{"compound": "tetragonal SrHfO3", "space_group": "I4/mcm", "system": "interstitial Li", "method": "the study of a defect (r²SCAN, against HSE06's band edges)", "formation energy of the defect with the Fermi level at mid-gap, under growth conditions that favour it [eV]": -0.08, "interstitial E_f at E_F = E_g/2 (elemental chemical potential) [eV]": -0.08}
{"compound": "TaW", "space_group": "Cmmm", "method": "revTPSS", "formation enthalpy [eV atom⁻¹]": -0.06}
{"compound": "orthorhombic Sc2SiP", "space_group": "Cmcm", "system": "(010) slab", "method": "r²SCAN+rVV10", "surface formation energy [J/m²]": 1.17}
{"compound": "rock-salt YBi", "space_group": "Fm-3m", "method": "r²SCAN+rVV10, from the elastic constants", "compressional wave speed in the polycrystal [km s⁻¹]": 3.73, "polycrystalline shear wave velocity v_s [km s⁻¹]": 2.17, "Θ_D (elastic) [K]": 223}
{"compound": "trigonal Sn2InTe3", "space_group": "P-3m1", "method": "r²SCAN", "formation enthalpy [eV atom⁻¹]": -0.29}
{"compound": "rhombohedral Pa2CCl2", "space_group": "R-3m", "system": "(0001) slab", "method": "r²SCAN+D4", "workfunction [eV]": 4.18}
{"compound": "tetragonal AgCu", "space_group": "P4/nmm", "system": "temperature: 800", "method": "PET-MAD, by classical dynamics at 300 K", "coefficient of linear thermal expansion (CLTE) at 300 K from MD simulations using a universal machine-learning potential [10⁻⁶/K]": 22.9}
{"compound": "orthorhombic AlZnAsSe", "space_group": "Pmm2", "method": "HSE", "calculated energy gap [eV]": 1.85}